Calculated properties

At the r2SCAN+D3(BJ) level, InAl2Se3 (C2/m) (on the lattice of InAl2Te3) (remark: without LO-TO splitting) shows a highest-frequency Γ mode without LO–TO splitting of 379 cm^-1.

According to PET-OMat-S (machine-learned potential), Zn<sub>3</sub>Mg<sub>2</sub>SSe<sub>4</sub> (#160) has a C<sub>44</sub> of 18.18 GPa, a Poisson's ratio (Hill) of 0.317, a v<sub>L</sub> (polycrystal) of 4.494 km s⁻¹, a transverse sound velocity v<sub>t</sub> of the polycrystalline aggregate of 2.328 km s⁻¹ and a θ<sub>D</sub> from the mean sound velocity of 268.3 K.

According to r²SCAN, the Ta-Pt-Cu compound TaPt<sub>2</sub>Cu (#47) has an E<sub>form</sub> of -0.6 eV per atom.

According to r²SCAN, CuGeF6 (P-1) (-1.5% biaxial strain in the (001) plane) (remark: without LO-TO splitting) has a highest-frequency Γ mode without LO–TO splitting of 658 cm^-1.

According to HSE06, rubidium chloride (RbCl<sub>2</sub>) (#12) (on the lattice of CsCl2) has a lowest zone-centre optic mode frequency (negative when imaginary) of 28.65 cm^-1.

At the r²SCAN level, Zn5Se3Te2 (Imm2) shows an E<sub>form</sub> of -0.7 eV per atom.

According to PBEsol, zinc gallium oxide (Zn<sub>2</sub>Ga<sub>2</sub>O<sub>5</sub>) (#160) (+1.5% biaxial strain in the (10-10) plane) has a lowest zone-centre optic mode frequency (negative when imaginary) of 63.86 cm^-1.

In the lab, Si (Fd-3m) shows a smallest direct gap of 3.4 eV (298 K, at Γ). At the PBEsol level, Si-I shows a calculated lowest direct bandgap of 2.519 eV.

At the LDA level, the Ti-Ir-Rh-Ga compound TiIrRhGa (#216) shows a N(E) within ~0.2 eV of E<sub>F</sub> of 0.974 states/eV per atom and an avg. Fermi velocity v<sub>F</sub> of 2.385 10⁵ m/s.

According to TM, calcium magnesium sulfide (CaMgS<sub>2</sub>) (#63) has an E<sub>form</sub> of -1.8 eV per atom.

At the DD-RSH-CAM level, strontium lutetium silver fluoride (Sr<sub>2</sub>LuAgF<sub>8</sub>) (#139) shows a calculated lowest direct bandgap of 9.050 eV.

Experiment gives unstrained V2O5 (Pmmn) a band gap of 2.24 eV (single crystal, semiconducting state). According to DD-r2SCANH, beta-V2O5 (P21/m) (-2.4% biaxial strain in the (001) plane) has a calculated band-gap energy of 3.3 eV.